{"compound": "HfZrO4", "space_group": "P-4m2", "system": "-1.5% biaxial strain in the (001) plane", "method": "PBE", "lowest optical phonon at the zone centre (negative if imaginary) [cm⁻¹]": 89.23}